Calculated properties

crystal  symmetry  case  theory  remark  result
intermetallic CuSn4  No. 68  uniaxial ε_[010] = -3%, ε_⊥ = 0  WC  doubtful  density of electronic states g(E) within roughly 0.2 eV on either side of the Fermi level 0.444 states/eV per atom
intermetallic W3Re  No. 71  +0.8% uniaxial deformation along [010]  PET-OMat-S (machine-learned potential)  -  E(ε) − E(0) 1.200 meV per atom; longitudinal stress in uniaxial tension (+) or compression (−) 2.976 GPa
intermetallic Ag2NiSn  No. 25  biaxial ε_∥ = +4.5%, (001) plane  PBEsol  -  mean atomic volume 16.7 Å3/atom
Cr2SeTe  No. 38  biaxial ε_∥ = -1.5%, (100) plane  PBEsol  -  unit cell dimension a 6.150 Å; b-axis lattice constant 3.823 Å; lattice parameter c 6.480 Å; density 6.770 g/cm3; average nearest-neighbour interatomic distance 2.619 Å; shortest Cr nearest-neighbour distance 2.577 Å
GeBi3SbSe7  P3m1  -  HSE06@PBE  -  calculated minimum vertical band gap 0.658 eV
chromium disulfide  No. 122  -  rev-vdW-DF2  -  calculated band gap E_g 0.00 eV
Pb4Se3Te  No. 99  -  rev-vdW-DF2  -  directionally averaged hole effective mass (harmonic mean) 0.262 m₀
lithium silver fluoride (LiAgF2)  No. 166  -  SevenNet-0 (machine-learned potential)  -  mean atomic volume 12.8 Å3/atom